## N2 Si1 Sr1 (010) (P2$_1$/c), 10.9 Å thick film
PBEsol results
surface energy per unit area: 1.61 J/m^2

## Ag2 In3 (0001) (P$\bar{3}$m1), 11.7 Å thick film
LDA results
remark: doubtful: it includes the strain energy of another functional's geometry
surface energy per unit area: 0.70 J/m^2

## Al1 As3 Ga1 In1 (010) (Imm2), 8.3 Å thick film
PBEsol results
remark: doubtful: it includes the strain energy of another functional's geometry
surface energy per unit area: 0.66 J/m^2

## Ti$_2$O$_3$ (titanium(III) oxide) (R$\bar{3}$c), (0001) facet, 6.9 Å thick film
LDA results
surface energy per unit area: 2.11 J/m^2